Calculated properties

1. lithium manganese tin sulfide Li2MnSnS4 (Pc, No. 7): PBEsol+U CBM effective mass 0.83 m₀
2. C20F18N4 (P-1, No. 2): rVV10 (remark: doubtful) CBM effective mass 3.68 m₀
3. TlHBr2 (I4/mcm): GLLB-SC CBM effective mass 0.36 m₀
4. ordered Sn0.8Ge0.2S0.8Se0.2 (R3m, No. 160): r2SCAN CBM effective mass 0.24 m₀